YMo6Se8 (yttrium molybdenum selenide) in R-3, No. 148 by TM => electronic DOS in a window of about ±0.4 eV centered on the Fermi energy 0.334 states/eV per atom